Within PBE0@PBE, ordered Cd0.5Zn0.5Se (010) (Cm) (film thickness 6.2 Å) is found to have a conduction band minimum below the vacuum level of 3.3 eV. Within DFT (PBEsol), S-site P (P_S) (next to 3 Mg and 1 Zn) in Mg2CdZnS4 (R3m) (1 out of 16) (remark: doubtful) is found to have a ΔE_sub of 3.3 eV. ordered AlP0.25As0.75 (Cm) was studied in MACE-MPA-0 (machine-learned potential), where its mean atomic volume equals 23 Å3/atom. Within DFT-LDA, ScCdInO4 (11-20) (R3m) (film thickness 5.2 Å) (remark: doubtful: it includes the strain energy of another functional's geometry) is found to have an E_surf of 1.3 J m⁻². CdHgSSe (R3m) was studied in AM05, where its calculated highest occupied to lowest unoccupied eigenvalue gap equals 0.057 eV. Within DFT-LDA, CdS (10-10) (P63/mmc) (film thickness 6.6 Å) is found to have a calculated minimum direct band gap of 0.805 eV. As measured, bulk CdS (greenockite, P63mc) has a band gap of 2.4 eV. Ta substituting for Mo in NbMoSe4 (P-6m2) (1 in 4) was studied in GFN1-xTB (tight binding), where its density of states within about 0.4 eV of the Fermi energy equals 0.694 states/eV per atom. Within DFT (PBEsol), the (001) surface of TiO2 (Pnma) (9.0 Å film) is found to have a calculated Eg of 2.6 eV. Measurements on bulk TiO2 (phase not stated) find a band gap of 3.2 eV.